Compound; Symmetry; Case; Functional; Remark; Result
ZrOsGe; P-62m; r2SCAN structure; PBEsol + Boltzmann transport with a constant mean free path; not checked against measurements; "three-axis average of the transverse orbital MR at a field-mean free path product of 100 T nm 1.7 %; three-axis average of the transverse orbital MR at a field-mean free path product of 1000 T nm 52 %; longitudinal orbital magnetoresistance Δρ/ρ at Bℓ = 100 T nm, averaged over three axes 0.77 %; longitudinal orbital magnetoresistance Δρ/ρ at Bℓ = 1000 T nm, averaged over three axes 12 %"
amorphous Al2O3 with 7.2 OH per nm²; -; "reaction O-H* + MoCl5 → O-MoCl4* + HCl at a full inhibitor layer of butanoic acid (bound by nPrCOOH + OH* → C4H7O2* + H2O; 4.5 per nm²), 1.11 nm² cell"; optB88-vdW//r2SCAN+rVV10; "not checked against measurements; from a constrained structure, not a true saddle; one patch of a glass that a learned potential made; the slab has a lower form"; "transition-state energy relative to the separated reactants 3.20 eV; Ea from the adsorbed state 3.95 eV; ΔETS, inhibited minus uninhibited surface, each at its best site 4.43 eV"
ZrO2:Al (Pca2₁, 18.8% cation-site substitution, 4.69% of O sites vacant for charge balance); -; unstressed, disorder represented by a single Zr26Al6O61 quasirandom cell; LDA; "not checked against measurements; the polar phase is strongly distorted"; "a 5.137 Å; b 4.973 Å; c-axis length 5.002 Å"
rutile TiO2; -; (111) film strained 50% of the way to the lattice of MoO2, space group C2/c; PBEsol; not checked against measurements; "energy of the strained cell relative to the stress-free cell 18.3 meV per formula unit; average biaxial stress (+ tensile, − compressive) 4.0 GPa; in-plane strain imposed via the basal lattice parameter (positive = tensile) 2.75 %; in-plane strain imposed via lattice parameter c (positive = tensile) -2.82 %"
diamond cubic silicon; -; Al_Si–V_Si complex, charge -1, spin 1, about D3d symmetry, nucleus: Si with 3 Si at 2.35 to 2.41 Å and 1 Al at 2.76 Å, with the most spin, mean of 6 alike; PBEsol on HSE06 geometries; "the ground state is unsure; the isotropic part lacks core polarization"; "Fermi-contact hyperfine coupling a for silicon-29 -69.4 MHz; anisotropic part b of the silicon-29 hyperfine interaction (where A∥ = a + 2b) -7.50 MHz"
an isolated pair of neutral As and Pt atoms; -; lowest electronic state found, head-on collision, by centre-of-mass energy; scalar-relativistic Hartree-Fock; "not checked against measurements; lacks spin-orbit coupling, which matters here"; "minimum internuclear distance at a collision energy of 1 eV 1.936 Å; minimum internuclear distance at a collision energy of 3 eV 1.811 Å; minimum internuclear distance at a collision energy of 10 eV 1.618 Å; minimum internuclear distance at a collision energy of 30 eV 1.408 Å; minimum internuclear distance at a collision energy of 100 eV 1.155 Å"
Hf0.5Zr0.5O2:Tb (Pca2₁, 12.5% cation-site substitution, 3.12% of O sites vacant for charge balance); -; unstressed, disorder represented by a single Hf14Zr14Tb4O62 quasirandom cell; HSE06; "not checked against measurements; 4f levels left out"; calculated electronic band gap (counting any defect levels) 5.33 eV
NH2/NH-terminated amorphous Si3N4 (4.3 NH2/nm², 4.3 NH/nm²); -; "reaction PhCOOH → C7H5O2* + H* (by O-H scission, opening one of the surface's Si-N bonds; PhCOOH = benzoic acid), 1.16 nm² supercell, gas pressure 10 Pa"; transition-state theory on HSE06-D3(BJ)//r2SCAN+rVV10; "r2SCAN+rVV10 missed its lab check on sticking probabilities; its edge-sharing tetrahedra may be unusually reactive; one patch of a glass that a learned potential made; the saddle covers only part of the step; the slab has a lower form; with estimated vibrations"; "kB T² d ln k/dT for the reaction from the adsorbed state at 250 °C 0.59 eV; decadic logarithm of the rate coefficient in s⁻¹ for reaction out of the adsorbed state at 250 °C 7.2; log kb (base 10, backward reaction, s⁻¹) at 250 °C 6.8; log₁₀ of the forward reaction rate per surface site (s⁻¹) at 250 °C, back reaction ignored 4.1"
the reaction CH2NH2* → CH2* + NH2* on Al-terminated RuAl(100); -; -; rev-vdW-DF2; not checked against measurements; ΔrE for separately adsorbed species -0.17 eV
isolated neutral Al–Pb diatomic system; -; lowest unrestricted SCF solution located; scalar-relativistic r2SCAN; -; "mean-square total spin ⟨S²⟩ at a distance of 0.25 Å 0.75; mean-square total spin ⟨S²⟩ at a distance of 0.3 Å 0.75; mean-square total spin ⟨S²⟩ at a distance of 0.35 Å 0.75; mean-square total spin ⟨S²⟩ at a distance of 0.4 Å 0.75; mean-square total spin ⟨S²⟩ at a distance of 0.45 Å 0.75; mean-square total spin ⟨S²⟩ at a distance of 0.5 Å 0.75"
carbon at the coincidence interface joining Cu(111) to bcc Ta(110); -; interfacial solute density of one atom per 0.78 nm², 14:10 surface cells in coincidence at 10.2°, tantalum layer strained by 3.1% and -2.7%; r²SCAN; "not checked against measurements; an idealized interface, with no sites tried inside the Ta; the conductor would break within itself first"; free-surface segregation energy from an interstitial site in bulk Cu (negative if bound) (solute on the Ta fracture surface) -3.96 eV
amorphous TiO2 film surface with an areal OH density of 4.1/nm²; -; "reaction O-H* + MoCl5 → O-MoCl4* + HCl at a full inhibitor layer of bis(dimethylamino)dimethylsilane (bound by SiMe2(NMe2)2 + H* → SiC4H12N* + C2H7N; 2.0 per nm²), less one molecule per cell,, simulation cell cross-section 1.46 nm²"; optB88-vdW//r2SCAN+rVV10; "not checked against measurements; one patch of a glass that a learned potential made"; "transition-state energy relative to the separated reactants -0.59 eV; Ea from the adsorbed state 0.97 eV; ΔETS, inhibited minus uninhibited surface, each at its best site 0.31 eV; energy change of reaction from isolated reactants to adsorbed products -1.46 eV; reaction energy from the separated reactants to the separated products -1.00 eV"
Al(C2H5)Cl2* dissociation into AlCl2* and C2H5* on the Al/Co-terminated CoAl(110) surface; -; -; harmonic transition-state theory on RPBE//rev-vdW-DF2; -; "log10 k_fwd (s⁻¹) at 200 °C 4.3; log10 k_fwd (s⁻¹) at 300 °C 5.6; log10 k_fwd (s⁻¹) at 400 °C 6.5; log₁₀(k_−1/s⁻¹), reverse step, per site with θ = 1 for each reacting adsorbate, T = 300 °C 4.6; log10 of the reactive sticking probability at 300 °C -5.6"
amorphous WO3 with 4.1 OH per nm² (a model of tungsten's native oxide); -; "tricarbonyl(trimethylenemethane)ruthenium adsorbed on a full inhibitor layer of (dimethylamino)trimethylsilane (bound by SiMe3(NMe2) + H* → SiC3H9* + C2H7N; 2.7 per nm²), less one molecule per cell,, 1.46 nm² cell, gas at 10 Pa"; transition-state theory on rev-vdW-DF2//r2SCAN+rVV10; "not checked against measurements; one patch of a glass that a learned potential made; with estimated vibrations"; log10(equilibrium coverage) of the molecularly adsorbed species at 250 °C, as a fraction of sites and with reactions neglected -8.3
gas-phase dissociative electron attachment e⁻ + TaMe3 → TaMe2 + CH3⁻; -; -; r2SCAN-D4//ωB97X-D3(BJ); "not checked against measurements; a ground state's spin is unsure"; 0 K thermochemical threshold energy 3.12 eV
HfCl4 on NH2/H-terminated AlN(10-10), one NH2 per top Al and one H per top N; -; molecular adsorption, coverage 1.08 nm⁻²; ωB97M-V//r2SCAN+rVV10; not checked against measurements; adsorption energy (negative if bound) -2.40 eV
InGaZnO4 quenched into the amorphous state at 3 K ps⁻¹; -; "Zn atom (bonded to 4 O; 3.40 Å from the defect) at an O vacancy holding one H (charge -1; as H on metal; the missing O was bonded to 2 In, 1 Ga and 1 Zn; nearest metals In at 1.3 Å, In at 2.1 Å, Ga at 2.3 Å, Zn at 2.7 Å and Ga at 3.4 Å)"; LAK on r2SCAN geometries; "such values missed their lab check; a learned potential made the glass; metals trap two of the electrons, and in HSE06 such forms are almost never as stable as charge +1"; ⁶⁷Zn quadrupole coupling constant (C_Q) 22.4 MHz
cleavage of the Si–O bond by aqueous F⁻ in the Si(OH)F2-OSiH3 cluster model of SiO2; -; with 6 extra explicit water molecules and 1 M etchant, via an associative route; PBE0-D3(BJ)/SMD//B3LYP-D4; "this method missed its lab check; the change with temperature is unreliable"; log10 k (Eyring, per bond, k in s⁻¹, 80 °C, 1 M etchant) 5.1
Hf(OH)3–OY(OH)2(H2O) in aqueous solution; -; reactant state, dash marks the bond to be attacked; ωB97M-V/SMD//B3LYP-D4; -; "Wiberg bond index of the Hf–O bond to the leaving group 1.13; IAO partial charge of the central Hf 1.82 e; IAO charge q(O) of the leaving atom -0.88 e; highest occupied MO energy -10.388 eV; lowest unoccupied MO energy (orbital may be spatially diffuse) 0.471 eV"
third intermediate in the aqueous cleavage of the Si-N bond of Si(NH2)2F-NHSiH3 (a cluster model of silicon nitride) by H3PO4; -; "6 further explicit waters, etchant at 1 mol/L, associative path; at this point: adduct"; B3LYP-D4/C-PCM; -; distance between the central Si and the leaving N 1.764 Å
4H-silicon carbide; -; Zn_Si defect, 4H polytype, charge 0, spin 1, on the hexagonal site of Si, about Cs symmetry, nucleus: C with 4 Si at 1.89 to 1.90 Å, 5.43 Å from the atom with the most spin, mean of 2 alike; DD-PBE0 on HSE06 geometries; -; "isotropic ¹³C hyperfine coupling constant 4.30 MHz; dipolar part of the ¹³C hyperfine interaction, (A∥ − A_iso)/2 4.24 MHz; site spin magnetisation (Voronoi-cell integration) 0.074 electrons"
bare Cu(111); -; "reaction MoO2Cl2 → MoO2Cl* + Cl* at a full inhibitor layer of pyridine (bound by pyridine → C5H4N* + ½ H2; 4.7 per nm²), less one molecule per cell,, 1.48 nm² cell"; r2SCAN+rVV10; "not checked against measurements; the inhibitors move aside, over an unknown barrier"; "transition-state energy relative to the separated reactants -1.36 eV; Ea from the adsorbed state 0.30 eV; ΔETS, inhibited minus uninhibited surface, each at its best site 0.01 eV; energy change of reaction from isolated reactants to adsorbed products -2.00 eV"
amorphous ternary oxide containing gallium and zinc in a mole ratio of 1 to 2; -; "Zn atom (neighbours O at 1.91, 1.96, 1.99 and 2.03 Å; nearest metal Zn at 2.94 Å; 4.34 Å from the defect) at an O vacancy (charge +1; the missing O was bonded to 1 Ga and 3 Zn; nearest metals Ga at 2.0 Å, Zn at 2.2 Å, Zn at 2.3 Å, Zn at 2.7 Å and Zn at 3.3 Å)"; HSE06 on r2SCAN geometries; "not checked against measurements; a learned potential made the glass; the isotropic part lacks core polarization; this form is never the stable one in HSE06"; "Fermi contact term a_iso for ⁶⁷Zn 10.0 MHz; principal ⁶⁷Zn HFCC (smallest in magnitude) 9.2 MHz; ⁶⁷Zn hyperfine coupling Ayy (intermediate-magnitude principal value) 9.6 MHz; ⁶⁷Zn hyperfine principal value (largest in magnitude) 11.1 MHz"
an isolated pair of neutral Mg and P atoms; -; lowest electronic state found, relative to the separate atoms; scalar-relativistic r2SCAN; not checked against measurements; "pair interaction energy at an interatomic distance of 0.9 Å 70.01 eV; pair interaction energy at an interatomic distance of 1 Å 47.63 eV; pair interaction energy at an interatomic distance of 1.1 Å 33.46 eV; pair interaction energy at an interatomic distance of 1.2 Å 23.96 eV; pair interaction energy at an interatomic distance of 1.3 Å 17.23 eV; pair interaction energy at an interatomic distance of 1.4 Å 12.29 eV"